Computed values

gaseous CuCl(C2Me2), name: (2-butyne)chlorocopper by ωB97X-D3(BJ) → Hirshfeld charge of the copper atom 0.36 e, Hirshfeld charge of the chlorine atom -0.46 e, Hirshfeld charge on the 2-butyne ligand 0.10 e
gaseous Cu(allyl)2⁺, singlet, cation of: bis(allyl)copper by ωB97X-D3(BJ) → Hirshfeld charge of the copper atom 0.60 e, Hirshfeld charge on each allyl ligand 0.20 e
gaseous Cu(nacnac)(NH3)⁺, doublet, cation of: ammine(N,N'-dimethyl-2,4-pentanediiminato)copper by ωB97X-D3(BJ) → Hirshfeld charge of the copper atom 0.35 e, Hirshfeld charge on the N,N'-dimethyl-2,4-pentanediiminato ligand 0.42 e, partial charge carried by the NH₃ ligand in the Hirshfeld scheme 0.23 e, Hirshfeld atomic spin population of copper 0.05, Hirshfeld spin population on the N,N'-dimethyl-2,4-pentanediiminato ligand 0.95, net Hirshfeld spin of the NH3 fragment 0.00
gaseous CuCl(CNMe)⁺, doublet, cation of: chloro(methyl isocyanide)copper by ωB97X-D3(BJ) → Hirshfeld charge of the copper atom 0.65 e, Hirshfeld charge of the chlorine atom 0.01 e, Hirshfeld charge on the methyl isocyanide ligand 0.34 e, Hirshfeld atomic spin population of copper 0.42, Hirshfeld atomic spin population of chlorine 0.57, Hirshfeld spin population on the methyl isocyanide ligand 0.02